RhCl₃/RhAl(110) with mixed Al/Rh termination; r2SCAN+rVV10//rev-vdW-DF2 (remark: the same calculation in rev-vdW-DF2 missed its lab check on binding energies; some starts fell apart, so it may be short-lived); adsorption free energy in the harmonic approximation at 200 °C and 10 Pa: -3.57 eV; adsorption free energy in the harmonic approximation at 300 °C and 10 Pa: -3.29 eV; adsorption free energy in the harmonic approximation at 400 °C and 10 Pa: -3.01 eV